Formula	System	Method	Remark	Final-state energy on the reaction path, measured from the unreacted neutral site and isolated H2 [eV]
an O vacancy near the interface of orthorhombic HfO2(100) on amorphous SiO2	3.0 Å into the orthorhombic HfO2 from interface 1, total charge 0, reaction: among the atoms of the O vacancy + H2, a step that breaks Hf-H and forms Hf-H and Hf-H	r2SCAN+rVV10	one path at one site in one model; not checked against measurements	-1.25
oxygen vacancy near the interface of silicon (001) with HfSiO4	2.7 Å into the amorphous HfSiO4 from interface 1, the upper (001) face of Si against HfSiO4, total charge 0, reaction: the O vacancy + H2 → 2 H on its cations	RPBE	one path at one site in one model; the end differs between HSE06 and r2SCAN; not checked against measurements	0.23